Within PBEsol on rescaled r2SCAN geometries, interstitial Ar (Ar$_{i}$) in Cu (No. 225) (Ar displaces one Cu atom and takes its lattice site, in equilibrium with Ar at 1 bar, neglecting compound formation) (remark: not checked against measurements; the small cell strains the interstitial, raising its energy) is found to have a log10 of the solubility in Ar atoms per host atom (100 °C) of -129.4, a log10 of the solubility in Ar atoms per host atom (400 °C) of -74.1 and a log10 of the solubility in Ar atoms per host atom (800 °C) of -48.4.